At the Vashishta (force field) level, coesite (silicon(IV) oxide) (biaxially strained by -4.5% in the (001) plane) shows a lowest ω_opt(Γ) (< 0 if imaginary) of 72.45 cm⁻¹. At the PET-MAD-S 1.6 (machine-learned potential) level, marcasite-type ruthenium ditelluride [Pnnm] ([100] axis strained uniaxially by +1.2%) shows a lowest ω_opt(Γ) (< 0 if imaginary) of 103.6 cm⁻¹. According to PET-OMat-S+D3(BJ) (machine-learned potential), trigonal Ga4SeS3 [P3m1] has a lowest ω_opt(Γ) (< 0 if imaginary) of 21.85 cm⁻¹. At the PET-MAD-S 1.6 (machine-learned potential) level, trigonal barium silicide [P-3m1] (-4.5% biaxial strain parallel to (0001), zero out-of-plane strain) shows a lowest ω_opt(Γ) (< 0 if imaginary) of 161.1 cm⁻¹. At the PET-OMat-S (machine-learned potential) level, tetragonal NiCu2Ag [P4/mmm] shows a lowest ω_opt(Γ) (< 0 if imaginary) of 121.8 cm⁻¹. According to r2SCAN, MoWO6 [P4/mmm] (+0.5% biaxial strain in the (001) plane) has a lowest ω_opt(Γ) (< 0 if imaginary) of -419.7 cm⁻¹. At the r2SCAN+rVV10 level, In2AlSb3 [P3m1] shows a lowest ω_opt(Γ) (< 0 if imaginary) of 31.45 cm⁻¹. At the GFN1-xTB (tight binding) level, rhombohedral SiGe [R3m] (biaxially strained by +2.4% in the (0001) plane) shows a lowest ω_opt(Γ) (< 0 if imaginary) of 76.35 cm⁻¹.